According to r2SCAN, against HSE06's band edges, interstitial Cl in Cu2ZnGeTe4 (I-4) has a donor energy level below the bottom of the conduction band of 0.18 eV, an acceptor ionization energy ΔEA from the valence band edge of 0.36 eV and a trap depth of the deepest defect level, relative to the nearest band edge of 0.18 eV.